G0W0@ωB97X-D3(BJ)//ωB97X-D3(BJ) predicts that gaseous AsCl2(NCO) (name: dichloro(isocyanato)arsine) (remark: not checked against measurements) has a vertical ionization energy from occupied level 12 (counted from the HOMO, degenerate levels as one) of 21.3 eV, a vertical ionization energy from occupied level 13 (counted from the HOMO, degenerate levels as one) of 25.4 eV, a vertical ionization energy from occupied level 14 (counted from the HOMO, degenerate levels as one) of 26.5 eV, a vertical ionization energy from occupied level 15 (counted from the HOMO, degenerate levels as one) of 29.6 eV and a vertical ionization energy from occupied level 16 (counted from the HOMO, degenerate levels as one) of 34.8 eV.